Formula, Case, Theory, Shortest bond length from Cr to the ligand's O on N [Å], Longest bond length from Cr to the ligand's O on N [Å], Shortest Cr–O(water) distance [Å], Longest Cr–water bond distance [Å]
[Cr(NH2OH)2(H2O)4]³⁺(aq), "octahedral, quartet, ligand bound by 2 O on N, protonated at amine N ×2; ligand, in any protonation state: hydroxylamine", B3LYP-D4/C-PCM with no outer waters, 1.919, 1.931, 2.020, 2.044